Computed values

At the PBEsol on HSE06 geometries level, a substitutional F impurity at the O site adjacent to a substitutional Sn impurity at the Si site in α-quartz silicon dioxide in P3221 (charge 0, spin 1/2, about C1 symmetry, nucleus: O with 2 Si at 1.62 to 1.63 Å, 2.75 Å from the atom with the most spin) shows a Fermi contact hyperfine coupling a_iso of ¹⁷O of -68.2 MHz, an anisotropic part b of the ¹⁷O hyperfine interaction (A∥ = a_iso + 2b) of -9.50 MHz, a ¹⁷O NQCC of -4.99 MHz and a local spin population from Voronoi analysis of 0.087 electrons. At the DD-PBE0 on HSE06 geometries level, a substitutional C impurity at the O site adjacent to a substitutional N impurity at the O site in baddeleyite-type hafnia (charge +2, spin 1/2, on the O site with 3 Hf at a mean 2.08 Å and the O site with 3 Hf at a mean 2.08 Å, about C1 symmetry, nucleus: O with 4 Hf at 2.07 to 2.31 Å, 4.05 Å from the atom with the most spin) shows a Fermi contact hyperfine coupling a_iso of ¹⁷O of -6.76 MHz, an anisotropic part b of the ¹⁷O hyperfine interaction (A∥ = a_iso + 2b) of -2.46 MHz, a ¹⁷O NQCC of 0.80 MHz and a local spin population from Voronoi analysis of 0.018 electrons. At the PBEsol on HSE06 geometries level, interstitial O in sapphire (aluminum oxide) (charge +2, spin 1, about C1 symmetry, nucleus: O with 4 Al at 1.83 to 2.04 Å, 4.7 Å from the atom with the most spin) (remark: a lower, rearranged state exists; the ground state is unsure) shows a Fermi contact hyperfine coupling a_iso of ¹⁷O of -1.49 MHz, an anisotropic part b of the ¹⁷O hyperfine interaction (A∥ = a_iso + 2b) of -3.97 MHz, a ¹⁷O NQCC of 2.06 MHz and a local spin population from Voronoi analysis of 0.047 electrons.